| Crystal | Symmetry | Case | Theory | Result |
|---|---|---|---|---|
| Sr3InO | No. 194 | - | PBEsol | volume 28.2 Å³ per atom |
| MgGa4O7 | C2/c | Na substituting for Mg, 1 in 4 | PBEsol0 | calculated largest Eg near the Fermi energy 3.511 eV; calculated E_gap (HOMO-LUMO) 0.913 eV; total spin moment ms of the cell 1 Bohr magnetons; largest single-site spin moment (m_max) 0.336 Bohr magnetons |